When Cl20 Cs10 Cu9 [P-1, no. 2] is calculated with DFT-r2SCAN (remark: the magnetic order is undecided), the net spin moment is 0.03 μB per atom.
When Co1 Dy2 Mn1 O6 [P21/m, no. 11] is calculated with DFT-r2SCAN, the atomic volume is 10.8 Å3/atom.
We ran r2SCANh on LaBiOS2 [P4/nmm] and found that its net spin moment is 0.00 μB per atom.
When Li2Mn3Cl2F8 [Cm] is calculated with DFT-r2SCAN, the calculated smallest direct gap is 1.39 eV.
When Cr1 O2 Sr1 [P4/mmm, no. 123] is calculated with DFT-HSE06, the net spin moment is 0.00 μB per atom.
When Cd2 S4 Si1 [P-42m, no. 111] is calculated with DFT-r2SCAN, the enthalpy of formation is -0.77 eV atom⁻¹.
When Al1 Fe4 Ge3 [R3, no. 146] is calculated with DFT-r2SCAN, the enthalpy of formation is 0.01 eV atom⁻¹.
When F6 Sc1 Y1 [Fm-3m, no. 225] is calculated with r2SCAN+U, the net spin moment is 0.00 μB per atom.
We ran DFT-r2SCAN on Np1 O3 [Pnma, no. 62] and found that its calculated band-gap energy is 1.60 eV.
We ran DFT-r2SCAN on Au1 B1 Na2 O4 [P42/m, no. 84] and found that its net spin moment is 0.00 μB per atom.
When Al2 O3 [C2/m, no. 12] is calculated with r2SCAN+U, the enthalpy of formation is -3.27 eV atom⁻¹. Experiment gives Al2 O3 (phase not stated) a formation enthalpy of -1676 kJ/mol (298.15 K).
We ran DFT-r2SCAN on Rb4Cu2Sb3Te8 [P-3m1] and found that its net spin moment is 0.00 μB per atom.
We ran r2SCAN+U on Gd1 Na1 O6 Ti2 [Pmn21, no. 31] and found that its atomic volume is 11.1 Å3/atom.
We ran DFT-PBE on P1 Ru2 Si1 Sm1 [P4/mmm, no. 123] (spin-paired calculation) and found that its calculated density is 8.20 g/cc and its DOS at the Fermi level is 0.35 per eV per atom.
When Li1 Pd1 S1 [Cmme, no. 67] is calculated with DFT-r2SCAN, the net spin moment is 0.00 μB per atom.
We ran DFT-r2SCAN on KNaCdTe2 [P3m1] and found that its atomic volume is 34.5 Å3/atom.